First-principles data

r2SCAN+rVV10 run on SnPd4Te5Se5 [P3m1], -1.5% uniaxial strain along [1-100] finished: volume = 23.2 Å³/atom